First-principles data

| Compound | Theory | Remark | Static dielectric constant |
|---|---|---|---|
| non-crystalline Si0.73H0.27 (density 1.958 g/cm³) | r2SCAN | a learned potential made the glass | 11.9 |
| non-crystalline Ta2O5-Nb2O5-TiO2-ZrO2 (30.8 mol% Ta2O5, 23.1 mol% Nb2O5 and 10.8 mol% ZrO2, balance TiO2) | r2SCAN | a learned potential made the glass | 22.5 |